First-principles data

With RPBE, we obtain for AlAs (aluminium arsenide) (#216) (under uniaxial compression along [100], all other stress components relaxed) a compressive Cauchy stress at a compressive strain of 24% of 8.23 GPa, a compressive Cauchy stress at a compressive strain of 26% of 8.13 GPa and a compressive Cauchy stress at a compressive strain of 28% of 8.01 GPa.
With RPBE, we obtain for CdTe (cadmium(II) telluride) (#216) (under uniaxial compression along [110], all other stress components relaxed) a compressive Cauchy stress at a compressive strain of 0.8% of 0.29 GPa, a compressive Cauchy stress at a compressive strain of 2% of 0.73 GPa, a compressive Cauchy stress at a compressive strain of 4% of 1.52 GPa, a compressive Cauchy stress at a compressive strain of 6% of 2.34 GPa, a compressive Cauchy stress at a compressive strain of 8% of 3.20 GPa and a compressive Cauchy stress at a compressive strain of 10% of 4.11 GPa.